Simulation summary

compound; symmetry; method; remark; energy of mixing from MgSiAs2 and ZnSiAs2 in the Pna21 structure [meV/atom]
Mg3ZnSi4As8; P1; LDA; doubtful: it includes the strain energy of another functional's geometry; 7.473